{"compound": "barium iridium zinc oxide Ba₂IrZnO₆", "space_group": "Fm3̄m", "method": "r²SCAN", "remark": "not the ground state", "largest spin moment on one atom [μB]": 1.313}
{"compound": "manganese hafnium fluoride MnHfF₆", "space_group": "R3̄", "system": "(101̄0) surface, 6.7-Å-thick slab", "method": "HISS", "largest spin moment on one atom [μB]": 4.486}